Calculated properties

transition-state theory on r2SCAN+rVV10 run on α-cristobalite SiO2(101) with 4.9 single silanols per nm², reaction O-SiHCl2* + NH3 → O-SiCl2(NH2)* + H2 (co-reactant's ligand exchange; following O-H* + SiHCl3 → O-SiHCl2* + HCl; the grafted Si is bonded to one O of the surface), 1.63 nm² cell (remark: this method missed its lab check on barriers) finished: lg(k/s⁻¹) for passage over the barrier from the adsorbed state at 300 °C = 0.8, lg(k/s⁻¹) for passage over the barrier from the adsorbed state at 400 °C = 2.4